DFT results

When NiTlTeO₆ [P4₂nm] is calculated with r2SCAN+U, the main component V_zz of the EFG tensor at Tl is -12.1 ×10²¹ V/m², the EFG asymmetry parameter η at the Tl site is 0.23, the main component V_zz of the EFG tensor at Ni is -4.93 ×10²¹ V/m², the EFG asymmetry parameter η at the Ni site is 0.17, the abs(C_Q) for Ni is 19.3 MHz and the highest ν_NQR(Ni) is 9.70 MHz.

We ran r2SCAN+rVV10 on AgRb₅PoO₂ [P4/mmm] and found that its main component V_zz of the EFG tensor at Ag is -26.4 ×10²¹ V/m², its EFG asymmetry parameter η at the Ag site is 0.00, its main component V_zz of the EFG tensor at Po is 6.45 ×10²¹ V/m², its EFG asymmetry parameter η at the Po site is 0.00, its main component V_zz of the EFG tensor at O is 8.81 ×10²¹ V/m² and its EFG asymmetry parameter η at the O site is 0.00.

When PdSbF₆ [Fm3̄m] is calculated with r2SCAN meta-GGA, the main component V_zz of the EFG tensor at Pd is 0.00 ×10²¹ V/m², the main component V_zz of the EFG tensor at Sb is 0.00 ×10²¹ V/m², the main component V_zz of the EFG tensor at F is 18.4 ×10²¹ V/m² and the EFG asymmetry parameter η at the F site is 0.00.

When SnPaLiS₄ [Imma] is calculated with r2SCAN+rVV10, the main component V_zz of the EFG tensor at Li is 0.045 ×10²¹ V/m², the EFG asymmetry parameter η at the Li site is 0.01, the abs(C_Q) for Li is 0.043 MHz, the highest ν_NQR(Li) is 0.022 MHz, the main component V_zz of the EFG tensor at Sn is 2.00 ×10²¹ V/m² and the EFG asymmetry parameter η at the Sn site is 0.11.

We ran r2SCAN meta-GGA on Ag₅As [Cm] and found that its main component V_zz of the EFG tensor at As is 7.13 ×10²¹ V/m², its EFG asymmetry parameter η at the As site is 0.49, its abs(C_Q) for As is 53.7 MHz and its highest ν_NQR(As) is 27.9 MHz.

We ran r2SCAN meta-GGA on Zn₁₁AuY [C2/m] and found that its main component V_zz of the EFG tensor at Y is -1.25 ×10²¹ V/m² and its EFG asymmetry parameter η at the Y site is 0.50.

When Na3Sc2AlSe6 [C2/m] is calculated with r2SCAN meta-GGA, the main component V_zz of the EFG tensor at Sc is 0.36 ×10²¹ V/m², the EFG asymmetry parameter η at the Sc site is 0.09, the abs(C_Q) for Sc is 1.89 MHz, the highest ν_NQR(Sc) is 0.405 MHz, the main component V_zz of the EFG tensor at Al is -0.26 ×10²¹ V/m² and the EFG asymmetry parameter η at the Al site is 0.26.

We ran r2SCAN+rVV10 on CuTeSCl [P2₁/c] and found that its main component V_zz of the EFG tensor at S is -15.9 ×10²¹ V/m², its EFG asymmetry parameter η at the S site is 0.80, its abs(C_Q) for S is 26.7 MHz, its highest ν_NQR(S) is 14.7 MHz, its main component V_zz of the EFG tensor at Cl is -6.70 ×10²¹ V/m² and its EFG asymmetry parameter η at the Cl site is 0.76.